| Compound | Space group | Functional | BaS–BaTe mixing energy (Fm-3m endmembers as reference) [meV per atom] |
|---|---|---|---|
| tetragonal ordered BaTe0.5S0.5 | No. 123 | r2SCAN+D3(BJ) | 93.89 |